Computed values

formula & system & functional & remark & result \\
\hline
vacuum-separated Hf0.5Zr0.5O2 (101) slab containing 6 cation planes and constructed from the tetragonal structure (space group P42/nmc) & indexed on a 3.6 × 3.6 × 5.2 Å cell, Hf and Zr in alternate planes, with 2 H2O taken up on each face, doped with 1 Ge for Hf per 45 Å² cell, dopants in the middle layers & one-shot HSE06 on r2SCAN+rVV10 orbitals and geometries & not checked against measurements & solution energy (taking up rutile GeO2 and giving off monoclinic HfO2) 0.226 eV per Ge \\
a free-standing (111) film of 6 cation layers cut from monoclinic (P21/c) ZrO2 & bare, doped with 1 Ge for Zr per 49 Å² cell, dopants in the outermost cation layer & PBEsol on r2SCAN+rVV10 geometries & not checked against measurements; includes a lasting rearrangement of the host & solution energy (taking up rutile GeO2 and giving off monoclinic ZrO2) 0.260 eV per Ge; change on doping in the vacuum-level step (face near the dopants minus far face) 0.38 eV \\